Relaxed structures from a DFT study of the reaction OH* + N2H4 → NHNH2* + H2O (surface group's replacement) on hydroxylated monoclinic HfO2(-111), with 2.3 terminal OH and 2.3 bridging OH per nm²

They can include metastable forms, forms that only their symmetry keeps from distorting, and reference structures, such as a clean host or a free molecule. Many lattices were held, and may come from another functional. Learned potentials proposed many of the starting structures, and made any amorphous part.

A slab (16 H, 36 Hf, 2 N and 78 O atoms), relaxed in r2SCAN+rVV10 with the first 45 atoms held:
132
Lattice="11.8704 0 0 -4.9449 11.0328 0 0 0 25" pbc="T T F"
H 5.751 0.775 6.004
H 0.148 4.439 6
H 6.411 8.122 6.001
O 6.536 0.742 6.556
O 0.933 4.409 6.553
O 7.196 8.091 6.554
H 7.313 2.317 6.789
H 1.708 5.995 6.787
H -3.897 9.674 6.787
O 7.827 3.063 7.194
O 2.221 6.74 7.193
O -3.384 10.418 7.194
O 10.59 0.437 7.717
O 4.985 4.115 7.717
O -0.62 7.793 7.717
O 4.18 0.523 7.891
O -1.425 4.201 7.891
O 4.84 7.878 7.891
O 1.743 1.992 8.309
Hf 9.5 2.307 8.263
O 8.008 5.67 8.308
Hf 3.895 5.984 8.263
O 2.403 9.348 8.307
Hf -1.71 9.662 8.263
Hf 6.26 0.164 8.485
O 8.253 0.694 8.528
Hf 3.756 2.563 8.468
Hf 0.655 3.841 8.484
O 2.648 4.372 8.528
Hf -1.849 6.241 8.467
Hf 6.92 7.519 8.484
O -2.957 8.05 8.527
Hf 4.416 9.918 8.467
Hf 0.508 0.409 8.787
Hf 6.774 4.087 8.787
Hf 1.168 7.764 8.787
O 5.817 2.115 9.188
O 0.213 5.793 9.187
O 6.478 9.47 9.187
O -0.555 2.245 9.378
O 5.71 5.923 9.378
O 0.105 9.6 9.378
O 8.502 3.201 9.729
O 2.897 6.879 9.728
O -2.708 10.556 9.728
O 3.697 2.758 10.435
O -1.907 6.446 10.435
O 4.362 10.121 10.434
O 6.608 0.153 10.787
O 1.003 3.827 10.782
O 7.273 7.505 10.786
O 0.206 0.298 10.935
O 6.472 3.973 10.938
O 0.865 7.655 10.941
Hf 5.491 1.976 11.293
Hf -0.116 5.659 11.292
Hf 6.154 9.335 11.294
Hf -0.273 2.277 11.538
Hf 5.998 5.954 11.542
O 4.227 0.412 11.628
O -1.383 4.09 11.615
O 4.889 7.767 11.622
Hf 0.391 9.635 11.571
O 9.618 1.686 11.671
O 4.018 5.359 11.666
Hf 2.906 7.173 11.746
O -1.585 9.037 11.681
Hf 8.509 3.494 11.751
Hf -2.693 10.848 11.753
Hf 8.358 0.117 11.982
Hf 2.753 3.799 11.975
Hf -2.851 7.472 11.987
O 1.763 1.794 12.348
O 2.44 9.155 12.337
O 8.034 5.471 12.352
O 7.229 1.949 12.516
O 1.628 5.63 12.498
O -3.965 9.311 12.5
O 4.549 3.009 12.839
O -1.062 6.681 12.842
O 5.211 10.376 12.832
O -0.292 2.531 13.572
O 5.977 6.181 13.574
O 0.383 9.867 13.603
O 8.792 3.521 13.921
O 3.195 7.193 13.91
O -2.402 10.894 13.949
O 2.416 3.668 14.06
O -3.194 7.324 14.083
O 3.092 11.013 14.079
Hf 1.455 1.69 14.488
Hf 7.73 5.357 14.507
Hf 2.126 9.027 14.487
O -0.017 5.059 14.741
O 6.252 8.738 14.672
O 5.574 1.395 14.784
Hf 7.579 1.923 14.797
Hf 4.483 3.23 14.798
Hf 1.975 5.605 14.788
Hf -1.122 6.884 14.807
Hf -3.621 9.281 14.798
Hf 5.155 10.558 14.796
O 0.234 0.098 14.989
Hf -1.272 3.464 15.036
O 6.503 3.767 15.012
Hf 5.005 7.153 15.021
O 0.899 7.434 15.006
Hf -0.62 10.838 15.115
O 9.644 1.57 15.417
O 4.045 5.248 15.408
O -1.558 8.888 15.386
O 3.227 1.728 15.574
O -2.348 5.329 15.575
O 3.943 9.006 15.559
O 0.413 2.71 16.1
O 6.678 6.401 16.094
O 1.186 10.036 16.069
H 0.932 3.479 16.473
H 7.189 7.144 16.509
H 1.698 10.799 16.451
O 1.7 4.991 16.723
O 7.877 8.755 16.719
O 7.296 1.334 16.751
H 8.123 1.294 17.243
H 2.522 4.947 17.221
H -3.334 9.03 17.366
N -0.859 10.867 17.441
H 2.427 0.907 17.469
H -0.575 9.922 17.687
H 4.791 0.477 17.811
N 2.764 0.073 17.949
H 2.804 0.283 18.943

A slab (16 H, 36 Hf, 2 N and 78 O atoms), relaxed in r2SCAN+rVV10 with the first 45 atoms held:
132
Lattice="11.8704 0 0 -4.9449 11.0328 0 0 0 25" pbc="T T F"
H 5.751 0.775 6.004
H 0.148 4.439 6
H 6.411 8.122 6.001
O 6.536 0.742 6.556
O 0.933 4.409 6.553
O 7.196 8.091 6.554
H 7.313 2.317 6.789
H 1.708 5.995 6.787
H -3.897 9.674 6.787
O 7.827 3.063 7.194
O 2.221 6.74 7.193
O -3.384 10.418 7.194
O 10.59 0.437 7.717
O 4.985 4.115 7.717
O -0.62 7.793 7.717
O 4.18 0.523 7.891
O -1.425 4.201 7.891
O 4.84 7.878 7.891
O 1.743 1.992 8.309
Hf 9.5 2.307 8.263
O 8.008 5.67 8.308
Hf 3.895 5.984 8.263
O 2.403 9.348 8.307
Hf -1.71 9.662 8.263
Hf 6.26 0.164 8.485
O 8.253 0.694 8.528
Hf 3.756 2.563 8.468
Hf 0.655 3.841 8.484
O 2.648 4.372 8.528
Hf -1.849 6.241 8.467
Hf 6.92 7.519 8.484
O -2.957 8.05 8.527
Hf 4.416 9.918 8.467
Hf 0.508 0.409 8.787
Hf 6.774 4.087 8.787
Hf 1.168 7.764 8.787
O 5.817 2.115 9.188
O 0.213 5.793 9.187
O 6.478 9.47 9.187
O -0.555 2.245 9.378
O 5.71 5.923 9.378
O 0.105 9.6 9.378
O 8.502 3.201 9.729
O 2.897 6.879 9.728
O -2.708 10.556 9.728
O 3.699 2.76 10.431
O -1.911 6.449 10.435
O 4.367 10.127 10.435
O 6.61 0.15 10.787
O 1.003 3.827 10.776
O 7.277 7.513 10.788
O 0.204 0.293 10.94
O 6.473 3.976 10.935
O 0.865 7.659 10.938
Hf 5.492 1.975 11.29
Hf -0.12 5.66 11.285
Hf 6.16 9.335 11.296
Hf -0.272 2.277 11.534
Hf 5.998 5.959 11.536
O 4.224 0.411 11.624
O -1.382 4.087 11.609
O 4.886 7.77 11.601
Hf 0.387 9.637 11.571
O 9.624 1.679 11.682
O 4.021 5.365 11.672
Hf 2.905 7.182 11.747
O -1.591 9.036 11.679
Hf 8.51 3.495 11.752
Hf -2.697 10.837 11.759
Hf 8.357 0.113 11.983
Hf 2.754 3.805 11.962
Hf -2.86 7.479 12.003
O 1.767 1.792 12.338
O 2.43 9.159 12.346
O 8.031 5.472 12.353
O 7.233 1.95 12.507
O 1.627 5.637 12.488
O -3.974 9.311 12.54
O 4.549 3.012 12.824
O -1.065 6.678 12.832
O 5.203 10.336 12.849
O -0.283 2.528 13.57
O 5.992 6.241 13.563
O 0.373 9.874 13.606
O 8.809 3.522 13.92
O 3.196 7.202 13.906
O -2.389 10.893 13.944
O 2.416 3.676 14.041
O -3.192 7.338 14.094
O 3.088 11.02 14.081
Hf 1.471 1.69 14.465
Hf 7.731 5.37 14.509
Hf 2.114 9.035 14.499
O -0.011 5.048 14.73
O 5.585 1.403 14.768
Hf 7.587 1.929 14.793
Hf 4.493 3.25 14.779
Hf 1.979 5.608 14.774
Hf -1.115 6.87 14.791
O 6.283 8.763 14.842
Hf 5.151 10.563 14.806
Hf -3.586 9.302 14.898
O 0.228 0.104 14.984
Hf -1.263 3.457 15.034
O 6.509 3.772 14.972
Hf 5.007 7.152 15.03
O 0.904 7.43 15
Hf -0.612 10.871 15.106
O 9.658 1.568 15.421
O 4.044 5.256 15.392
O -1.529 8.843 15.389
O 3.252 1.767 15.542
O -2.345 5.33 15.582
O 3.923 9.012 15.558
O 0.436 2.694 16.101
O 6.638 6.334 16.086
O 1.14 10.055 16.09
H 0.952 3.472 16.461
H 7.183 7.099 16.477
H 1.65 10.809 16.488
O 7.31 1.361 16.743
O 1.703 4.987 16.71
O 8 8.383 16.77
N -2.757 10.829 17.046
H 1.972 0.789 17.094
H 8.136 1.318 17.235
H 2.521 4.948 17.214
H -3.045 8.087 17.166
N -1.345 10.69 17.31
H -1.146 9.704 17.462
H -3.321 10.312 17.72
H 3.911 0.205 18.11

A slab (16 H, 36 Hf, 2 N and 78 O atoms), relaxed in r2SCAN+rVV10 with the first 45 atoms held:
132
Lattice="11.8704 0 0 -4.9449 11.0328 0 0 0 25" pbc="T T F"
H 5.751 0.775 6.004
H 0.148 4.439 6
H 6.411 8.122 6.001
O 6.536 0.742 6.556
O 0.933 4.409 6.553
O 7.196 8.091 6.554
H 7.313 2.317 6.789
H 1.708 5.995 6.787
H -3.897 9.674 6.787
O 7.827 3.063 7.194
O 2.221 6.74 7.193
O -3.384 10.418 7.194
O 10.59 0.437 7.717
O 4.985 4.115 7.717
O -0.62 7.793 7.717
O 4.18 0.523 7.891
O -1.425 4.201 7.891
O 4.84 7.878 7.891
O 1.743 1.992 8.309
Hf 9.5 2.307 8.263
O 8.008 5.67 8.308
Hf 3.895 5.984 8.263
O 2.403 9.348 8.307
Hf -1.71 9.662 8.263
Hf 6.26 0.164 8.485
O 8.253 0.694 8.528
Hf 3.756 2.563 8.468
Hf 0.655 3.841 8.484
O 2.648 4.372 8.528
Hf -1.849 6.241 8.467
Hf 6.92 7.519 8.484
O -2.957 8.05 8.527
Hf 4.416 9.918 8.467
Hf 0.508 0.409 8.787
Hf 6.774 4.087 8.787
Hf 1.168 7.764 8.787
O 5.817 2.115 9.188
O 0.213 5.793 9.187
O 6.478 9.47 9.187
O -0.555 2.245 9.378
O 5.71 5.923 9.378
O 0.105 9.6 9.378
O 8.502 3.201 9.729
O 2.897 6.879 9.728
O -2.708 10.556 9.728
O 3.706 2.778 10.43
O -1.91 6.453 10.434
O 4.373 10.14 10.438
O 6.617 0.147 10.795
O 1.006 3.838 10.771
O 7.281 7.521 10.794
O 0.202 0.293 10.946
O 6.472 3.979 10.937
O 0.863 7.66 10.943
Hf 5.496 1.979 11.29
Hf -0.113 5.658 11.281
Hf 6.155 9.336 11.291
Hf -0.268 2.286 11.537
Hf 5.997 5.966 11.541
O 4.224 0.415 11.583
O -1.389 4.088 11.582
O 4.881 7.768 11.562
Hf 0.382 9.64 11.585
O 9.635 1.667 11.719
O 4.031 5.37 11.702
O -1.599 9.039 11.691
Hf -2.692 10.864 11.744
Hf 8.512 3.49 11.755
Hf 2.905 7.185 11.755
Hf 8.354 0.103 11.994
Hf 2.755 3.809 11.967
Hf -2.854 7.47 11.999
O 1.769 1.818 12.321
O 8.022 5.466 12.352
O 2.426 9.158 12.354
O 7.234 1.949 12.508
O 1.627 5.638 12.495
O -3.974 9.319 12.552
O 4.543 2.994 12.831
O -1.074 6.656 12.831
O 5.178 10.249 12.876
O -0.255 2.611 13.555
O 6.025 6.345 13.572
O 0.372 9.896 13.613
O 8.817 3.528 13.923
O 3.211 7.214 13.913
O -2.347 10.939 13.875
O 2.437 3.692 14.054
O -3.207 7.332 14.099
O 3.087 11.027 14.092
Hf 1.486 1.72 14.467
Hf 7.745 5.375 14.504
Hf 2.105 9.048 14.505
O 0.204 0.157 14.762
O 5.581 1.406 14.799
Hf 7.581 1.932 14.795
Hf 4.497 3.243 14.788
O 0.003 5.06 14.766
Hf 1.996 5.622 14.79
Hf -1.112 6.864 14.786
Hf -3.541 9.379 14.75
Hf 5.158 10.58 14.822
O 6.504 3.784 14.929
Hf -1.253 3.467 15.037
O 0.907 7.439 15.005
Hf 5.026 7.171 15.068
O 6.375 8.814 15.133
Hf -0.648 10.87 15.153
O -1.546 8.828 15.283
O 9.674 1.564 15.412
O 4.07 5.285 15.401
O 3.931 9.008 15.546
O 3.252 1.758 15.56
O -2.347 5.333 15.594
O 0.428 2.685 16.1
O 6.647 6.284 16.108
O 1.116 10.065 16.11
H 0.954 3.443 16.481
H 1.627 10.81 16.514
O 7.331 1.4 16.748
O 1.732 4.982 16.717
H 7.182 6.87 16.698
N -3.059 10.322 16.712
H 1.323 0.064 17.054
H 8.153 1.361 17.246
H 2.548 4.939 17.226
N -1.688 10.556 17.184
H -3.476 8.786 17.429
O 8.181 7.833 17.671
H -1.357 9.741 17.695
H 3.258 0.316 17.821
H -2.854 7.375 17.808

A slab (16 H, 36 Hf, 2 N and 78 O atoms), relaxed in r2SCAN+rVV10 with the first 45 atoms held:
132
Lattice="11.8704 0 0 -4.9449 11.0328 0 0 0 25" pbc="T T F"
H 5.751 0.775 6.004
H 0.148 4.439 6
H 6.411 8.122 6.001
O 6.536 0.742 6.556
O 0.933 4.409 6.553
O 7.196 8.091 6.554
H 7.313 2.317 6.789
H 1.708 5.995 6.787
H -3.897 9.674 6.787
O 7.827 3.063 7.194
O 2.221 6.74 7.193
O -3.384 10.418 7.194
O 10.59 0.437 7.717
O 4.985 4.115 7.717
O -0.62 7.793 7.717
O 4.18 0.523 7.891
O -1.425 4.201 7.891
O 4.84 7.878 7.891
O 1.743 1.992 8.309
Hf 9.5 2.307 8.263
O 8.008 5.67 8.308
Hf 3.895 5.984 8.263
O 2.403 9.348 8.307
Hf -1.71 9.662 8.263
Hf 6.26 0.164 8.485
O 8.253 0.694 8.528
Hf 3.756 2.563 8.468
Hf 0.655 3.841 8.484
O 2.648 4.372 8.528
Hf -1.849 6.241 8.467
Hf 6.92 7.519 8.484
O -2.957 8.05 8.527
Hf 4.416 9.918 8.467
Hf 0.508 0.409 8.787
Hf 6.774 4.087 8.787
Hf 1.168 7.764 8.787
O 5.817 2.115 9.188
O 0.213 5.793 9.187
O 6.478 9.47 9.187
O -0.555 2.245 9.378
O 5.71 5.923 9.378
O 0.105 9.6 9.378
O 8.502 3.201 9.729
O 2.897 6.879 9.728
O -2.708 10.556 9.728
O 3.703 2.766 10.437
O -1.905 6.449 10.435
O 4.355 10.124 10.436
O 6.618 0.151 10.791
O 1.006 3.83 10.78
O 7.269 7.508 10.788
O 0.208 0.3 10.939
O 6.472 3.973 10.94
O 0.866 7.654 10.937
Hf 5.498 1.976 11.296
Hf -0.116 5.657 11.293
Hf 6.137 9.345 11.31
Hf -0.269 2.28 11.539
Hf 5.997 5.958 11.539
Hf 0.395 9.637 11.541
O 4.226 0.414 11.612
O -1.385 4.094 11.607
O 4.881 7.764 11.617
O 9.627 1.686 11.687
O 4.017 5.361 11.674
O -1.587 9.039 11.674
Hf -2.697 10.851 11.747
Hf 8.509 3.493 11.752
Hf 2.903 7.172 11.751
Hf 8.379 0.107 12.01
Hf 2.756 3.797 11.98
Hf -2.854 7.472 11.981
O 1.771 1.8 12.345
O 8.031 5.479 12.348
O 2.421 9.151 12.36
O 7.241 1.944 12.519
O 1.626 5.626 12.505
O -3.972 9.305 12.509
O 4.55 3.01 12.845
O -1.063 6.684 12.846
O 5.2 10.342 12.858
O -0.262 2.575 13.563
O 5.983 6.204 13.574
O 0.368 9.883 13.576
O 8.786 3.552 13.915
O 3.183 7.199 13.913
O -2.4 10.888 13.908
O 2.427 3.663 14.081
O -3.192 7.338 14.085
O 3.082 11 14.115
Hf 1.469 1.692 14.489
Hf 7.727 5.364 14.503
Hf 2.113 9.035 14.51
O 5.581 1.397 14.74
Hf 7.581 1.934 14.809
Hf 4.486 3.213 14.809
O -0.016 5.082 14.75
Hf 1.976 5.607 14.798
Hf -1.122 6.896 14.809
O 6.241 8.749 14.764
Hf -3.635 9.299 14.762
O 0.246 0.11 14.923
Hf 5.126 10.577 14.898
Hf -1.274 3.484 15.015
O 6.501 3.774 15.021
Hf 4.99 7.146 15.023
O 0.891 7.451 15.015
Hf -0.606 10.827 15.034
O 9.652 1.614 15.364
O 4.049 5.251 15.409
O -1.579 8.927 15.409
O 3.252 1.667 15.575
O -2.35 5.352 15.573
O 3.883 8.97 15.602
O 0.388 2.694 16.103
O 6.672 6.398 16.103
O 1.064 10.076 16.098
H 0.911 3.447 16.497
H 7.184 7.146 16.495
H 1.58 10.859 16.464
O 7.318 1.273 16.711
O 1.698 4.988 16.725
O -3.931 8.818 16.757
H 2.506 4.932 17.243
H -3.101 8.754 17.241
N 5.684 10.641 17.171
H 11.05 0.531 17.258
H 8.089 1.059 17.26
H 6.406 9.935 17.369
H 3.971 9.805 17.7
N 4.532 10.586 18.034
H 4.819 10.385 18.989

A slab (16 H, 36 Hf, 2 N and 78 O atoms), relaxed in r2SCAN+rVV10 with the first 45 atoms held:
132
Lattice="11.8704 0 0 -4.9449 11.0328 0 0 0 25" pbc="T T F"
H 5.751 0.775 6.004
H 0.148 4.439 6
H 6.411 8.122 6.001
O 6.536 0.742 6.556
O 0.933 4.409 6.553
O 7.196 8.091 6.554
H 7.313 2.317 6.789
H 1.708 5.995 6.787
H -3.897 9.674 6.787
O 7.827 3.063 7.194
O 2.221 6.74 7.193
O -3.384 10.418 7.194
O 10.59 0.437 7.717
O 4.985 4.115 7.717
O -0.62 7.793 7.717
O 4.18 0.523 7.891
O -1.425 4.201 7.891
O 4.84 7.878 7.891
O 1.743 1.992 8.309
Hf 9.5 2.307 8.263
O 8.008 5.67 8.308
Hf 3.895 5.984 8.263
O 2.403 9.348 8.307
Hf -1.71 9.662 8.263
Hf 6.26 0.164 8.485
O 8.253 0.694 8.528
Hf 3.756 2.563 8.468
Hf 0.655 3.841 8.484
O 2.648 4.372 8.528
Hf -1.849 6.241 8.467
Hf 6.92 7.519 8.484
O -2.957 8.05 8.527
Hf 4.416 9.918 8.467
Hf 0.508 0.409 8.787
Hf 6.774 4.087 8.787
Hf 1.168 7.764 8.787
O 5.817 2.115 9.188
O 0.213 5.793 9.187
O 6.478 9.47 9.187
O -0.555 2.245 9.378
O 5.71 5.923 9.378
O 0.105 9.6 9.378
O 8.502 3.201 9.729
O 2.897 6.879 9.728
O -2.708 10.556 9.728
O 3.698 2.761 10.434
O -1.908 6.444 10.433
O 4.363 10.123 10.436
O 6.611 0.152 10.788
O 1.004 3.828 10.781
O 7.272 7.506 10.785
O 0.206 0.298 10.937
O 6.47 3.972 10.937
O 0.866 7.657 10.94
Hf 5.491 1.976 11.293
Hf -0.115 5.656 11.288
Hf 6.153 9.335 11.293
Hf -0.272 2.278 11.54
Hf 5.997 5.955 11.543
O 4.224 0.413 11.621
O -1.383 4.088 11.613
O 4.889 7.767 11.619
Hf 0.391 9.636 11.57
O 9.621 1.68 11.676
O 4.019 5.361 11.672
Hf 2.906 7.175 11.748
O -1.587 9.04 11.686
Hf 8.508 3.491 11.752
Hf -2.696 10.851 11.752
Hf 8.357 0.114 11.988
Hf 2.753 3.799 11.975
Hf -2.853 7.472 11.984
O 1.763 1.799 12.348
O 8.028 5.467 12.349
O 2.441 9.153 12.344
O 7.23 1.947 12.516
O 1.629 5.633 12.495
O -3.969 9.31 12.503
O 4.55 3.008 12.838
O -1.064 6.676 12.831
O 5.211 10.359 12.845
O -0.291 2.529 13.573
O 5.98 6.203 13.578
O 0.399 9.893 13.594
O 8.792 3.521 13.92
O 3.194 7.201 13.915
O -2.407 10.907 13.943
O 2.421 3.675 14.061
O -3.206 7.313 14.076
O 3.09 11.014 14.086
Hf 1.457 1.698 14.496
Hf 7.732 5.358 14.504
Hf 2.12 9.035 14.496
O -0.01 5.056 14.731
O 5.578 1.398 14.783
Hf 7.579 1.924 14.801
Hf 4.487 3.233 14.797
Hf 1.978 5.608 14.791
Hf -1.119 6.876 14.791
O 6.264 8.749 14.756
Hf -3.606 9.28 14.792
Hf 5.157 10.565 14.809
O 0.241 0.1 15
Hf -1.27 3.467 15.036
O 6.504 3.772 15.012
Hf 5.002 7.154 15.032
O 0.901 7.438 15.013
Hf -0.63 10.845 15.099
O -1.53 8.875 15.281
O 9.647 1.572 15.419
O 4.05 5.257 15.414
O 3.237 1.736 15.567
O -2.346 5.328 15.573
O 3.93 9.013 15.566
O 0.409 2.716 16.1
O 6.686 6.403 16.102
O 1.129 10.036 16.097
H 0.929 3.478 16.482
H 7.21 7.138 16.505
H 1.642 10.8 16.481
O 7.298 1.322 16.747
O 1.697 5.003 16.726
O -3.805 8.789 16.747
H 8.12 1.277 17.246
H 2.512 4.95 17.234
H -2.978 8.73 17.251
N -1.245 10.815 17.379
H 2.72 0.05 17.465
H -0.223 9.156 17.65
H 4.248 0.541 17.79
N -1.06 9.564 18.066
H -0.866 9.743 19.048

A slab (16 H, 36 Hf, 2 N and 78 O atoms), relaxed in r2SCAN+rVV10 with the first 45 atoms held:
132
Lattice="11.8704 0 0 -4.9449 11.0328 0 0 0 25" pbc="T T F"
H 5.751 0.775 6.004
H 0.148 4.439 6
H 6.411 8.122 6.001
O 6.536 0.742 6.556
O 0.933 4.409 6.553
O 7.196 8.091 6.554
H 7.313 2.317 6.789
H 1.708 5.995 6.787
H -3.897 9.674 6.787
O 7.827 3.063 7.194
O 2.221 6.74 7.193
O -3.384 10.418 7.194
O 10.59 0.437 7.717
O 4.985 4.115 7.717
O -0.62 7.793 7.717
O 4.18 0.523 7.891
O -1.425 4.201 7.891
O 4.84 7.878 7.891
O 1.743 1.992 8.309
Hf 9.5 2.307 8.263
O 8.008 5.67 8.308
Hf 3.895 5.984 8.263
O 2.403 9.348 8.307
Hf -1.71 9.662 8.263
Hf 6.26 0.164 8.485
O 8.253 0.694 8.528
Hf 3.756 2.563 8.468
Hf 0.655 3.841 8.484
O 2.648 4.372 8.528
Hf -1.849 6.241 8.467
Hf 6.92 7.519 8.484
O -2.957 8.05 8.527
Hf 4.416 9.918 8.467
Hf 0.508 0.409 8.787
Hf 6.774 4.087 8.787
Hf 1.168 7.764 8.787
O 5.817 2.115 9.188
O 0.213 5.793 9.187
O 6.478 9.47 9.187
O -0.555 2.245 9.378
O 5.71 5.923 9.378
O 0.105 9.6 9.378
O 8.502 3.201 9.729
O 2.897 6.879 9.728
O -2.708 10.556 9.728
O 3.703 2.767 10.436
O -1.905 6.447 10.434
O 4.357 10.125 10.438
O 6.619 0.152 10.792
O 1.006 3.828 10.78
O 7.269 7.508 10.788
O 0.208 0.3 10.939
O 6.473 3.973 10.941
O 0.866 7.654 10.938
Hf 5.498 1.977 11.295
Hf -0.114 5.656 11.291
Hf 6.136 9.345 11.313
Hf -0.269 2.279 11.541
Hf 5.996 5.959 11.542
Hf 0.395 9.639 11.539
O 4.225 0.415 11.608
O -1.383 4.093 11.61
O 4.88 7.764 11.614
O 9.626 1.686 11.686
O 4.018 5.359 11.675
O -1.586 9.04 11.676
Hf -2.698 10.853 11.746
Hf 8.51 3.495 11.751
Hf 2.904 7.17 11.751
Hf 8.382 0.106 12.012
Hf 2.755 3.795 11.981
Hf -2.853 7.474 11.978
O 1.768 1.8 12.348
O 8.031 5.478 12.349
O 2.423 9.151 12.358
O 7.24 1.946 12.52
O 1.626 5.622 12.502
O -3.971 9.307 12.507
O 4.548 3.005 12.846
O -1.061 6.684 12.842
O 5.202 10.341 12.865
O -0.274 2.558 13.569
O 5.982 6.213 13.576
O 0.372 9.898 13.572
O 8.79 3.545 13.913
O 3.184 7.19 13.908
O -2.402 10.891 13.908
O 2.425 3.661 14.082
O -3.188 7.338 14.082
O 3.087 11.011 14.116
Hf 1.465 1.691 14.496
Hf 7.727 5.368 14.502
Hf 2.112 9.032 14.498
O -0.016 5.08 14.743
O 5.587 1.399 14.751
Hf 7.582 1.94 14.791
Hf 4.486 3.215 14.81
Hf 1.979 5.606 14.795
Hf -1.12 6.893 14.805
O 6.247 8.748 14.765
Hf -3.628 9.298 14.759
O 0.247 0.108 14.948
Hf 5.129 10.568 14.912
Hf -1.271 3.484 15.021
O 6.5 3.778 15.006
Hf 4.991 7.15 15.035
O 0.891 7.45 15.003
Hf -0.607 10.829 15.033
O 9.641 1.618 15.409
O 4.049 5.25 15.408
O -1.566 8.929 15.396
O 3.253 1.665 15.574
O -2.35 5.35 15.571
O 3.878 8.972 15.566
O 0.396 2.707 16.102
O 6.678 6.394 16.1
O 1.067 10.07 16.098
H 0.917 3.463 16.493
H 7.184 7.137 16.507
H 1.581 10.837 16.477
O 7.299 1.315 16.727
O 1.692 4.997 16.723
O -3.9 8.806 16.746
H -3.075 8.749 17.238
N 5.695 10.507 17.199
H 8.103 1.294 17.255
H 2.491 4.955 17.257
H 6.572 9.972 17.261
H 10.847 0.451 17.402
H 3.851 9.903 17.704
N 4.766 9.932 18.144
H 4.717 10.508 18.977

A slab (16 H, 36 Hf, 2 N and 78 O atoms), relaxed in r2SCAN+rVV10 with the first 45 atoms held:
132
Lattice="11.8704 0 0 -4.9449 11.0328 0 0 0 25" pbc="T T F"
H 5.751 0.775 6.004
H 0.148 4.439 6
H 6.411 8.122 6.001
O 6.536 0.742 6.556
O 0.933 4.409 6.553
O 7.196 8.091 6.554
H 7.313 2.317 6.789
H 1.708 5.995 6.787
H -3.897 9.674 6.787
O 7.827 3.063 7.194
O 2.221 6.74 7.193
O -3.384 10.418 7.194
O 10.59 0.437 7.717
O 4.985 4.115 7.717
O -0.62 7.793 7.717
O 4.18 0.523 7.891
O -1.425 4.201 7.891
O 4.84 7.878 7.891
O 1.743 1.992 8.309
Hf 9.5 2.307 8.263
O 8.008 5.67 8.308
Hf 3.895 5.984 8.263
O 2.403 9.348 8.307
Hf -1.71 9.662 8.263
Hf 6.26 0.164 8.485
O 8.253 0.694 8.528
Hf 3.756 2.563 8.468
Hf 0.655 3.841 8.484
O 2.648 4.372 8.528
Hf -1.849 6.241 8.467
Hf 6.92 7.519 8.484
O -2.957 8.05 8.527
Hf 4.416 9.918 8.467
Hf 0.508 0.409 8.787
Hf 6.774 4.087 8.787
Hf 1.168 7.764 8.787
O 5.817 2.116 9.188
O 0.213 5.793 9.187
O 6.478 9.47 9.187
O -0.556 2.245 9.378
O 5.71 5.923 9.378
O 0.104 9.6 9.378
O 8.502 3.201 9.728
O 2.897 6.879 9.728
O -2.708 10.556 9.728
O 3.704 2.766 10.437
O -1.905 6.45 10.434
O 4.356 10.127 10.438
O 6.619 0.15 10.792
O 1.007 3.829 10.779
O 7.269 7.51 10.789
O 0.208 0.3 10.94
O 6.473 3.973 10.941
O 0.865 7.654 10.938
Hf 5.5 1.975 11.296
Hf -0.117 5.657 11.292
Hf 6.135 9.347 11.314
Hf -0.268 2.28 11.538
Hf 5.997 5.959 11.537
Hf 0.395 9.638 11.542
O 4.226 0.414 11.61
O -1.385 4.094 11.607
O 4.879 7.764 11.614
O 9.628 1.686 11.689
O 4.018 5.358 11.675
O -1.587 9.04 11.677
Hf -2.697 10.851 11.746
Hf 8.509 3.493 11.751
Hf 2.902 7.17 11.75
Hf 8.381 0.106 12.016
Hf 2.756 3.794 11.98
Hf -2.855 7.475 11.982
O 1.772 1.798 12.345
O 8.032 5.48 12.347
O 2.421 9.15 12.36
O 7.241 1.943 12.519
O 1.625 5.621 12.501
O -3.973 9.309 12.512
O 4.549 3.001 12.848
O -1.063 6.686 12.845
O 5.199 10.339 12.867
O -0.255 2.579 13.561
O 5.987 6.213 13.57
O 0.37 9.895 13.577
O 8.787 3.553 13.913
O 3.18 7.187 13.903
O -2.402 10.892 13.911
O 2.428 3.662 14.081
O -3.19 7.344 14.087
O 3.081 11.002 14.121
Hf 1.47 1.693 14.489
Hf 7.727 5.369 14.501
Hf 2.117 9.031 14.506
O -0.015 5.087 14.743
O 5.592 1.4 14.77
Hf 7.589 1.938 14.805
Hf 4.49 3.216 14.811
Hf 1.977 5.607 14.792
Hf -1.122 6.9 14.808
O 6.247 8.752 14.779
Hf -3.634 9.305 14.768
Hf 5.125 10.578 14.916
O 0.244 0.117 14.953
Hf -1.272 3.492 15.007
O 6.503 3.779 15.009
Hf 4.988 7.146 15.02
O 0.891 7.452 15.01
Hf -0.604 10.83 15.039
O 9.67 1.613 15.347
O 4.051 5.251 15.409
O -1.575 8.934 15.412
O 3.253 1.667 15.575
O -2.349 5.355 15.569
O 3.881 8.95 15.575
O 0.392 2.712 16.102
O 6.671 6.396 16.102
O 1.07 10.071 16.102
H 0.915 3.472 16.491
H 7.184 7.14 16.498
H 1.6 10.817 16.495
O 7.375 1.316 16.731
O 1.694 4.987 16.72
O -3.924 8.824 16.762
H 2.497 4.935 17.246
N 5.559 10.442 17.227
H 8.184 1.295 17.258
H 11.256 1.254 17.314
H -3.101 8.771 17.258
H 6.378 9.815 17.272
H 4.769 9.974 17.662
N 10.736 0.643 17.944
H 11.343 0.448 18.737
